DFT results

crystal & space group & system & method & remark & result \\
\hline
monoclinic ZrO2 & P21/c & Sr on Zr's site next to a vacancy of O, charge -1, spin 1/2, on the O site with 3 Zr at a mean 2.09 Å, about C1 symmetry & r²SCAN on HSE06 geometries & - & total spin-up minus spin-down population of the O atoms 0.29 electrons; total spin-up minus spin-down population of the Sr atoms 0.15 electrons; total spin-up minus spin-down population of the Zr atoms 0.56 electrons \\
substitutional Zn on the Sc site at the Σ5 (310)[001] symmetric tilt grain boundary in L1₂-ordered Al3Sc & - & solute coverage of one atom per 1.06 nm² & RPBE & not checked against measurements & energy change on moving the solute from a substitutional site in bulk Al3Sc to the most stable segregation site -0.87 eV \\
bare θ-TaN(0001), ending in Ta & - & Si atom (in C2H6Si; bonded to 2 C, and to 3 Ta of the surface) of reacted SiMe3Cl (split into C2H6Si (on Ta), CH3 (on Ta) and Cl (on Ta)), θ = 1.12 nm⁻² & r²SCAN on r²SCAN+rVV10 geometries & the surface is metastable, as it has a lower form; other products may be lower & Q_Bader of Si (ground state) 0.97 e; Bader charge on core-ionised Si, counting the hole's positive charge 0.21 e; adsorbate's uptake of Bader electrons in response to core ionisation (overstates the charge transfer) 1.11 \\
vitreous SnO2 & - & one H2 molecule, at one cell's bottleneck, in a ring of 4 Sn and 4 O atoms, centred 1.57 Å from the nearest atom of the undisturbed glass, closest contact H to O 1.82 Å, at the transition state & r²SCAN+rVV10 & a learned potential made the glass; bonds of the glass change; for the intact gas, which may also react with the glass & sum of the net Bader charges of the molecule's atoms 0.00 e; molecular bond length 0.742 Å; greatest distance moved by any atom of the glass 1.03 Å; E_strain (glass) 0.58 eV; strain energy remaining after removal of the gas 0.04 eV \\
CH2C(ads) → CH2(ads) + C(ads) on HfSi(210) with Si termination, indexed with axes b < c < a & - & - & harmonic transition-state theory on r²SCAN+rVV10//rev-vdW-DF2 & the same calculation in rev-vdW-DF2 missed its lab check on barriers; the surface itself rearranges & log10 of the backward rate constant in site⁻¹ s⁻¹ at 300 °C and unit coverages -0.6 \\
gas-phase abstraction from ScBr3 by GeH3 to form ScBr2 and GeH3Br & - & - & PW6B95-D3(BJ)//ωB97X-D3(BJ) & the same calculation in ωB97M-V missed its lab check on activation energies; the saddle lies below the separated products; a lower saddle may exist & activation enthalpy at 298 K relative to the separated reactants on the doublet surface -6.6 kJ/mol \\
non-crystalline Ga-Zn oxide of metal composition Ga:Zn = 1:2 & - & O atom (bonded to 1 Ga and 3 Zn; 3.04 Å from the defect) at an O vacancy holding two H (charge 0; as two H on metals; the missing O was bonded to 2 Ga and 1 Zn; nearest metals Zn at 1.7 Å, Ga at 2.3 Å, Ga at 2.3 Å, Zn at 3.4 Å and Ga at 3.4 Å) & r²SCAN & not checked against measurements; a learned potential made the glass; with the core hole its sign may differ & initial-state contribution to the O 1s binding energy shift from the average over O atoms in the defect-free film 0.49 eV; initial-state oxygen 1s core-electron binding energy minus that of the same atom without the defect -0.18 eV \\
zinc adatom on a free-standing trigonal-prismatic (2H) WS2 monolayer & - & - & HSE & not checked against measurements & binding energy of the free neutral atom to the sheet (positive if bound) 0.03 eV \\